Computed values

Within r2SCAN+rVV10//rev-vdW-DF2, the (111) facet of RhSi (rhodium silicide) [Pnma] (outer planes as cut: Rh/Si/Rh/Si at depths of 0.0/0.8/1.0/1.1 Å, axes: 5.6 × 3.1 × 6.4 Å) (remark: not checked against measurements) is found to have an E_vac − EF of 4.63 eV.